Calculations on Nb6C5N (P-31m) with PBEsol yield a ΔE_f of -0.69 eV per atom. With r2SCAN, we obtain for the ordered Zr0.5Ti0.5GeSi (1 0 0) surface (C2, no. 5) (4.4 Å film) a surface energy γ of 1.25 J/m^2. Calculations on Bi substituting for Hf in HfTi3N4 (R-3m) (1 in 4) with r2SCAN yield an average DOS within approximately ±0.4 eV of the Fermi level of 0.380 states/eV per atom. With HSE06@PBE, we obtain for a neutral vacant germanium site (site 1 of 2) in ordered Hf0.5Zr0.5GeO4 (I-4, no. 82) (24-atom cell) a computed largest spacing between adjacent energy levels near the Fermi level of 3.387 eV, a computed E_gap (HOMO-LUMO) of 2.075 eV, a M_tot per cell of 4 μB and a largest local spin magnetic moment μ_spin of 0.449 μB. Calculations on a neutral vacant iron site in FeNi4 (I4/m, no. 87) (30-atom cell) with PBE yield an average nearest-neighbor outward relaxation at the defect site of -0.023 Å and a maximum atomic displacement in the host lattice of 0.044 Å. With r2SCAN, we obtain for the O5TaV (0 1 0) surface (P21/m, no. 11) (7.5 Å film) a nearest-neighbor distance averaged over all atoms of 1.759 Å, a slab thickness between the outermost nuclei of 6.201 Å and a minimum distance between any two atoms of 1.592 Å. With rev-vdW-DF2, we obtain for ordered W0.5Mo0.5Se0.5Te1.5 (Pm, no. 6) (remark: doubtful) a m_e* of 0.52 m_0. Calculations on an indium atom occupying a silicon lattice site (site 3 of 3) in C3Ge2Si5 (I-4m2, no. 119) (20% In) with PBEsol yield an average DOS within approximately ±0.4 eV of the Fermi level of 0.159 states/eV per atom.